First-principles data

monoclinic Sn3SiGe4 (Cm)
functional: GFN1-xTB (tight binding)
cell volume per atom: 26.9 Å³ per atom

hexagonal LuPdIn (P-62m), (0001) plane strained biaxially by +2%
functional: PBEsol
D(E) averaged from about 0.2 eV below to about 0.2 eV above E_F: 0.641 states/eV per atom
avg. in-plane stress (+ = tension): 2.252 GPa

rhombohedral W3Mo4 (R3m), [0001] axis strained uniaxially by +1.5%
functional: PBE
D(E) averaged from about 0.2 eV below to about 0.2 eV above E_F: 0.526 states/eV per atom

Ti2MoN3 (I4/mmm)
functional: PET-OMAD-S (machine-learned potential)
cell volume per atom: 9.5 Å³ per atom

SnZrS2Te2 (P-6m2)
functional: r²SCAN+rVV10
cell volume per atom: 26.5 Å³ per atom

monoclinic TaNbO5 (Pm), (001) plane strained biaxially by +2%
functional: HSE06@PBE
calculated direct band gap: 3.912 eV

Ga2NP (P3m1), P3m1 order with 50% unlike pairs
functional: PBE
relative energy vs. the P3m1 ordering with 25% heteroatomic pairs: 18.36 meV/atom

rhombohedral Cs4HfPbCl12 (R-3m)
functional: PET-OMat-S (machine-learned potential)
elastic stiffness c44: 3.82 GPa

rhombohedral KLuS2 (R-3m)
functional: rSCAN
directionally averaged hole effective mass (harmonic mean): 0.526 m_e

GaAl3P2As2 (Pm), +1% biaxial strain in the (001) plane
functional: GFN1-xTB (tight binding)
strain energy E_s: 1.772 meV/atom
avg. in-plane stress (+ = tension): 1.289 GPa

hexagonal NbWS4 (P-6m2), under +3.38% shear between [1-100] and [11-20]
functional: PBE
calculated E_gap: 0.00 eV

tetragonal BaBiSe2Br (I4mm)
functional: PBEsol
mass density: 5.614 g cm⁻³
average distance from each atom to its closest neighbor: 3.018 Å
length of lattice vector a: 4.851 Å
c-axis lattice parameter: 14.68 Å
average Se-site bond length (2 nearest neighbors): 2.756 Å